r2SCAN meta-GGA predicts that Li4CuNiO4 (Aea2) has a maximum spin magnetic moment on a single atom of 1.790 μB.

GGA-PBEsol gives Ti2Ga2SnGe (P4mm) (-1.2% isotropic strain within the (001) plane) a lattice parameter along the a axis of 3.986 Å, a length of lattice vector c of 6.526 Å, a D_calc of 6.831 g/cm3, a mean nearest-neighbour distance of 2.647 Å, a shortest bond length from Sn to its first coordination sphere of 2.602 Å and a longest Sn bond length in the first coordination shell of 2.872 Å.